| crystal | case | method | WBI(Ca–O_carboxyl) | Wiberg index for the calcium–hydroxide bond | smallest Ca–O(water) Wiberg bond index (WBI) | WBI_max(Ca–OH₂) |
|---|---|---|---|---|---|---|
| Ca(C<sub>4</sub>H<sub>4</sub>O<sub>6</sub>)(OH)(H<sub>2</sub>O)<sub>4</sub>⁻ (aq) | distorted octahedral, singlet, ligand bound by 1 carboxyl O, protonated at alcohol O ×2; ligand, in any protonation state: L-tartrate | ωB97M-V/SMD//B3LYP-D4 with no outer waters | 0.07 | 0.11 | 0.05 | 0.06 |